According to MACE-MPA-0 (machine-learned potential), Mg replacing Cd (MgCd) in stannite CdCu2GeTe4 (1 of 4 replaced) has an energy of substitution of -0.75 eV.

At the DFT (r2SCAN) level, Co replacing Ir (CoIr) in IrRh7 (Fm-3m, no. 225) (1 of 4 replaced) shows an energy of substitution of 0.20 eV.

According to DFT-LDA, Bi replacing Te (BiTe) (site 6 of 7) in SeTe7TiZr3 (P3m1, no. 156) (1 of 21 replaced) (remark: doubtful: it includes the strain energy of another functional's geometry) has an energy of substitution of 1.32 eV.

According to DFT (r2SCAN), W replacing Pt (WPt) (site 3 of 3) in PtS (P4_2/m, no. 84) (1 of 16 replaced) has an energy of substitution of 2.35 eV.

According to DFT (r2SCAN), P substituting for Se (5-fold site) in RbKFe2Se4 (C2) (1 in 16) has an energy of substitution of 1.88 eV.

According to SevenNet-0 (machine-learned potential), Ca replacing Cd (CaCd) in chalcopyrite As2CdGe (I-42d, no. 122) (1 of 10 replaced) has an energy of substitution of -1.30 eV.

According to PET-OMAD-S (machine-learned potential), Mg replacing Bi (MgBi) in Bi2GeTe4 (R-3m, no. 166) (1 of 8 replaced) (remark: doubtful: it includes the strain energy of another functional's geometry) has an energy of substitution of -0.97 eV.

At the hybrid DFT (HSE06) level, In replacing Cd (InCd) in CdNaTe2Tl (C2/m, no. 12) (1 of 6 replaced) (remark: doubtful: it includes the strain energy of another functional's geometry) shows an energy of substitution of 0.88 eV.

According to DFT (r2SCAN), Cu replacing Co (CuCo) in full-Heusler AlCo2Fe (1 of 16 replaced) has an energy of substitution of 0.55 eV.

According to vdW-DF3-opt2, Y substituting for Zr (next to 4 Al, 4 Pd and 4 Zr) in Zr3Pd2Al (P4/mmm) (1 in 12) (remark: doubtful: it includes the strain energy of another functional's geometry) has an energy of substitution of 0.24 eV.

At the r2SCAN+rVV10 level, Sb replacing Se (SbSe) in AlGa3SeTe5 (Cm, no. 8) (1 of 5 replaced) (remark: doubtful: it includes the strain energy of another functional's geometry) shows an energy of substitution of 1.52 eV.

At the DFT (r2SCAN) level, Al replacing Fe (AlFe) in Cl4FePd (I-4, no. 82) (1 of 4 replaced) shows an energy of substitution of -2.32 eV.